Calculated properties

## TiCl2 (space group Fmm2), sheet, 4 layers
r²SCAN+D3(BJ) results
ionization potential (IP): 4.35 eV

## lanthanum triiodide (LaI3) (space group Cmcm), 2D slab, 3-layer-thick film
HISS results
ionization potential (IP): 6.87 eV